First-principles data

According to r²SCAN+rVV10, Cu2CdSiSSe3 (space group Cm) (+0.8% uniaxial strain along [100]) has an energy relative to the unstrained cell of 0.316 meV/atom and a uniaxial stress, positive in tension of 0.596 GPa.